First-principles data

At the PBEsol ΔSCF on r2SCAN+rVV10 geometries level, a surface Ti atom (bonded to 5 N, and to O of the adsorbate; 0.5 Å above the adsorbate-free surface's top heavy atom) beside the adsorbed product of the step RuO4 → RuO3* + O* on clean TiN(100) surface (at a coverage of 0.86/nm²) (remark: its lab check passed, but had no case like this; may be in another magnetic state; its calibration, in a metal, may not carry over; the product may have lower forms) shows a Ti 2p3/2 core-electron binding energy (CEBE) from E_F on a scale anchored to one measured line of 454.78 eV.